Simulation summary

PET-OMAD-S (machine-learned potential) run on C3Ge6Si5 in Cm, under 8 GPa pressure finished: mean atomic volume = 15.4 Å³/atom
PET-OMAD-S (machine-learned potential) run on BeAs2 in C2/c, at 4 GPa finished: mean atomic volume = 17.8 Å³/atom